Ag2InGaTe2Se2 in C2 by r2SCAN → enthalpy of formation -0.43 eV/atom
BeCr2S4 in Fd-3m, temperature: 300 by Boltzmann equation in the hybrid HSE06 → HSE06 mean relative line width of the phonon modes at 300 K from the Peierls-Boltzmann equation 0.29 %, κC/(κP + κC) at 300 K (phonon BTE, HSE06) 0.70 %
Sc3Hf4Ir4Pt3Sb7 in R3m by r2SCAN → enthalpy of formation -1.15 eV/atom
Mg2BN2Cl in R-3m by r2SCAN → enthalpy of formation -1.39 eV/atom
RhO2 in I4/m by PBEsol → ρ_calc 5.84 g/cc, signed distance to the hull of all other phases (positive above) 93 meV atom⁻¹, DOS at EF 0.61 per eV per atom; vs measured: RhO2 (P42/mnm): density 7.2 g/cm³
Mg9HfV3O14 in Pm by r2SCAN+U → G-modulus 107 GPa, modulus of elasticity in tension 258 GPa
CuAu3Ga3AlTe8 in P-4 by phonons at Γ and the response to a field (r2SCAN+rVV10) → static relative permittivity supplied to AMSET 16.3, ħω_po 14 meV
ordered Rb0.75Li0.25F in R-3c by HSE06 → calculated band gap 7.60 eV
Pt2Rh3O6 in P-3m1 by r2SCAN+D4 → K0 126 GPa
NaMg5CdInO8 in Immm by r2SCAN → atomic volume 10.5 Å³ per atom
Ca4InO5 in I4/m by r2SCAN, from the optical spectrum → intraband plasma frequency 2.22 eV
TaVSi in Pnma by r2SCAN → ρ_calc 9.94 g/cc, signed distance to the hull of all other phases (positive above) -55 meV atom⁻¹, atomisation energy per atom 6.45 eV/atom, DOS at EF 0.36 per eV per atom
Cs2LiBiO3 in Pnma by HSE06 → enthalpy of formation -1.37 eV/atom
WC-type ZrS by r2SCAN (remark: only rough, in a semimetal) → middle principal plasma frequency normalised by the highest 0.94
La2HfTiO7 in Ima2 by r2SCAN → net spin moment 0.00 μB/atom
Ru3OsGa4Al4 in C2 by r2SCAN with the gap of HSE06, with independent particles → k_film(365 nm) 2.13, thin-film refractive index (n) at λ = 365 nm 3.89